Computed values

## pristine TiN (100) facet, Cl atom (bonded to Si) of intact adsorbed SiH3Cl, adsorption density 0.86 nm⁻²
r2SCAN ΔSCF on r2SCAN+rVV10 geometries results
remark: not checked against measurements; at best metastable, as a reacted form is lower; the hole is probably overscreened in this small cell; a charge-transfer final state, so the main line may lie higher
BE(Cl 2p3/2) + Φ(adsorbate-free surface) − BE(Cl 2p3/2, Cl bonded to Si in SiH<sub>3</sub>Cl gas): -4.23 eV
Cl 2p3/2 BE shift due to final-state effects, referenced to Cl bound to Si in SiH<sub>3</sub>Cl vapor (WF of the adsorbate-free surface added to the BE): -2.08 eV

## bare amorphous Al2O3, Cl atom (bonded to Zr; 3.9 Å above the adsorbate-free surface's top heavy atom) of intact adsorbed ZrCl4, coverage 0.90 per nm²
r2SCAN ΔSCF on r2SCAN+rVV10 geometries results
remark: not checked against measurements; one small patch, and a learned potential made the glass; at best metastable, as a reacted form is lower
ΔBE(Cl 2p3/2) vs. Cl bonded to Zr in ZrCl<sub>4</sub>(g): -1.89 eV
Cl 2p3/2 BE shift, initial-state part (reference: Cl bonded to Zr in gas-phase ZrCl<sub>4</sub>): -1.01 eV
screening contribution to the Cl 2p3/2 binding energy shift with respect to Cl bound to Zr in gaseous ZrCl<sub>4</sub>: -0.88 eV